[r2SCAN with semicore states] amorphous Ga-Zn oxide (Ga:Zn = 5:1), O atom (bonded to 2 Ga and 1 Zn at 1.82 to 1.98 Å), defect-free, quenched sample 3 (remark: such values missed their lab check; a learned potential made the glass): quadrupole coupling C_Q of ¹⁷O = 6.06 MHz
[LAK on r2SCAN geometries] amorphous In-Ga-Zn oxide (In:Ga:Zn = 2:1:2), O atom (bonded to 3 In; 3.07 Å from the defect) at an O vacancy holding one H (charge +1; as H on metal; the missing O was bonded to 1 Ga and 3 Zn; nearest metals Zn at 2.0 Å, Zn at 2.2 Å, Ga at 2.3 Å, Zn at 2.7 Å and Zn at 3.3 Å) (remark: such values missed their lab check; a learned potential made the glass): quadrupole coupling C_Q of ¹⁷O = 2.45 MHz
[LAK on r2SCAN geometries] non-crystalline In-Ga oxide of metal composition In:Ga = 3:1, O atom (bonded to 2 In and 1 Ga; 2.08 Å from the defect) at an O vacancy (charge 0; the missing O was bonded to 2 In and 2 Ga; nearest metals Ga at 1.7 Å, In at 2.3 Å, Ga at 2.4 Å, In at 2.5 Å and Ga at 3.5 Å) (remark: such values missed their lab check; a learned potential made the glass; the structure isn't a minimum in HSE06; it may ionize in a larger cell): quadrupole coupling C_Q of ¹⁷O = 6.06 MHz
[r2SCAN with semicore states] amorphous InGaZnO4 cooled from the melt at 3 K/ps, O atom (bonded to 2 Ga and 1 Zn at 1.81 to 2.01 Å), defect-free, quenched sample 6 (remark: such values missed their lab check; a learned potential made the glass): quadrupole coupling C_Q of ¹⁷O = 5.20 MHz
[r²SCAN] amorphous In-Ga-Zn oxide (In:Ga:Zn = 3:1:1), O atom (bonded to 4 In; 3.84 Å from the defect) at an O vacancy (charge 0; the missing O was bonded to 2 In and 2 Zn; nearest metals In at 1.6 Å, In at 1.8 Å, Zn at 2.3 Å, Zn at 2.5 Å and Zn at 3.2 Å) (remark: such values missed their lab check; a learned potential made the glass; includes a lasting rearrangement of the glass): quadrupole coupling C_Q of ¹⁷O = 4.32 MHz, field-gradient asymmetry η = 0.49
[r²SCAN] a-InGaZnO (In:Ga:Zn = 3:2:1), O atom (bonded to 2 In and 2 Ga; 2.51 Å from the defect) at an O vacancy (charge +2; the missing O was bonded to 1 In, 2 Ga and 1 Zn; nearest metals In at 2.3 Å, Zn at 2.4 Å, Ga at 2.6 Å, Ga at 2.7 Å and Ga at 3.1 Å) (remark: such values missed their lab check; a learned potential made the glass): quadrupole coupling C_Q of ¹⁷O = -1.69 MHz, field-gradient asymmetry η = 0.39
[LAK on r2SCAN geometries] amorphous In-Ga-Zn oxide (In:Ga:Zn = 1:4:1), O atom (bonded to 2 Ga and 1 Zn; to 3 Ga without the defect; 2.88 Å from the defect) at an O vacancy holding one H (charge -1; as H on metal; the missing O was bonded to 3 Ga; nearest metals Ga at 1.5 Å, Ga at 2.1 Å, Ga at 2.4 Å, Ga at 3.7 Å and Ga at 3.8 Å) (remark: such values missed their lab check; a learned potential made the glass; metals trap two of the electrons, and in HSE06 such forms are almost never as stable as charge +1): quadrupole coupling C_Q of ¹⁷O = 4.52 MHz
[r2SCAN with semicore states] a-InGaZnO (In:Ga:Zn = 4:1:1), O atom (bonded to 2 In and 1 Zn at 1.97 to 2.13 Å), defect-free, quenched sample 7 (remark: such values missed their lab check; a learned potential made the glass): quadrupole coupling C_Q of ¹⁷O = 5.34 MHz